Formula; Symmetry; Theory; Calculated lowest direct bandgap [eV]
orthorhombic Ag2NiCoF7; Imma, orthorhombic; DFT-HSE06; 1.94